With HSE06, we obtain for the S–F complex (S_C–F_i) in 4H-SiC (No. 186) (energetically preferred configuration in each charge state) (remark: not checked against measurements) a lowest principal value of the defect elastic dipole, q = -1, Fermi energy at the valence-band maximum (expansion positive) of 23.9 eV, an intermediate principal value of the force dipole tensor (elastic dipole, positive for dilation of the crystal) in the -1 charge state, EF at the valence band top of 26.8 eV and a largest principal value of the elastic dipole tensor in charge state -1 with the Fermi level at the VBM (positive for lattice expansion) of 28.7 eV.
Calculations on the B–Si complex (B_Si–Si_Hf) in HfSiO4 (No. 141) (energetically preferred configuration in each charge state) with DD-r²SCAN (remark: the pair may not be bound; not checked against measurements) yield a lowest principal value of the defect elastic dipole, q = -3, Fermi energy at the valence-band maximum (expansion positive) of 4.4 eV, an intermediate principal value of the force dipole tensor (elastic dipole, positive for dilation of the crystal) in the -3 charge state, EF at the valence band top of 10.6 eV and a largest principal value of the elastic dipole tensor in charge state -3 with the Fermi level at the VBM (positive for lattice expansion) of 12.3 eV.